Mg2Cd2SeTe3 (Amm2) was studied in LDA, where its compression modulus equals 48 GPa.
Cu2InAlTe4 (I-4, No. 82) was studied in HSE06, where its theoretical band-gap energy equals 1.56 eV.
Within SG4, Cu2HfAs2 (P-3m1, No. 164) is found to have a theoretical band-gap energy of 0.00 eV.
Nb6Mo5Ge (Immm, No. 71) was studied in r2SCAN, where its lattice parameter along the a axis equals 4.538 Å, its b-axis lattice constant equals 6.470 Å, its lattice constant c equals 13.64 Å, its volumetric mass density equals 9.206 g/cm3, its mean nearest-neighbour (NN) spacing equals 2.761 Å and its minimum nearest-neighbour distance equals 2.753 Å.